Crystal  Space group  Case  experiment  Theory  Remark  Result
fergusonite LaNbO4  C2/c  +2% biaxial strain in the (010) plane, other dimensions held  unstrained LaNbO4 (C2/c): refractive index = 2.2 (at 589 nm, greatest principal value)  PBEsol  -  lowest ω_opt(Γ) (< 0 if imaginary) 101.1 1/cm; mean high-frequency relative permittivity 4.829; isotropically averaged refractive index n(λ → ∞) 2.197
Ti4Fe  I4/m  -  -  PET-OMat-S (machine-learned potential)  -  incompressibility 123 GPa
WCo  Pmma  +1.5% biaxial strain in the (001) plane, other dimensions held  -  HSE06  -  lowest ω_opt(Γ) (< 0 if imaginary) 53.73 1/cm
TiSe3  P21/m  -  -  vdW-DF3-opt2  -  DOS within ~0.4 eV of EF 0.202 states/eV per atom
ordered AlAs0.5Sb0.5  Pmm2  -  -  optB86b-vdW  doubtful: it includes the strain energy of another functional's geometry  E_f -0.3 eV per atom
Pt2Sn  I4/mmm  -  -  PBEsol  -  DOS within ~0.2 eV of EF 0.352 states/eV per atom; ⟨vF⟩ 10.46 10⁵ m/s; Drude ħω_p (rms average over x, y and z) 7.514 eV; Drude ħω_p (ab-plane component) 6.973 eV; Drude plasma frequency for light polarized along c 8.495 eV; directionally averaged resistivity–mean free path product 9.504 10⁻¹⁶ Ω m²
Zr3TaN4  Pmm2  -  -  PET-OMat-S (machine-learned potential)  -  mean atomic volume 12 Å³/atom
palladium dioxide  P63mc  +1.5% biaxial strain in the (0001) plane  -  M06-SX  -  calculated Eg^dir 3.334 eV
CuPt-ordered In0.5Al0.5P  -  +2% uniaxial strain along [0001]  -  GFN1-xTB (tight binding)  -  E(ε) − E(0) 2.983 meV per atom; uniaxial stress σ (positive in tension) 1.991 GPa
Pt2AgB  R3m  -  -  r²SCAN  -  DOS within ~0.2 eV of EF 0.222 states/eV per atom; ⟨vF⟩ 7.381 10⁵ m/s; Drude ħω_p (rms average over x, y and z) 5.203 eV; Drude ħω_p (ab-plane component) 5.075 eV; Drude plasma frequency for light polarized along c 5.449 eV; directionally averaged resistivity–mean free path product 16.54 10⁻¹⁶ Ω m²
TiMoCu  P4/nmm  -  -  r²SCAN  -  ρλ product along [001] 16.68 10⁻¹⁶ Ω m²
Tb2O2S  P-3m1  -  -  SevenNet-0 (machine-learned potential)  -  mean atomic volume 17 Å³/atom
VAu7  Fm-3m  -  -  HSE06  -  DOS within ~0.2 eV of EF 0.316 states/eV per atom; near-EF spin polarization -1.72 %; highest spin magnetic moment among all atomic sites 2.666 Bohr magnetons
ordered Mg0.5Zn0.5KHF2  I4/mmm  -  -  HSE06  doubtful: the cell and its end members may not have kept one structure  E_mix (ref. MgK2ZnF6 and MgK2ZnH6, both Fm-3m) -32.90 meV per atom
wurtzite mercury sulfide  P63mc  -  HgS (cinnabar (alpha), P3121): band gap = 2.1 eV (direct)  HSE06  -  calculated electronic band gap 0.5 eV
Sn3PtS7Te  R3m  -  -  LDA  doubtful: it includes the strain energy of another functional's geometry  E_f -0.4 eV per atom